{"compound": "zinc-blende ZnS", "space_group": "F-43m", "system": "Cu on Zn's site", "method": "HSE", "distance from the Cu atom to its nearest neighbour, S (charge 0) [Å]": 2.28, "displacement of the Cu atom from the lattice site (charge 0) [Å]": 0.01, "distance from the Cu atom to its nearest neighbour, S (charge -1) [Å]": 2.30, "displacement of the Cu atom from the lattice site (charge -1) [Å]": 0.01}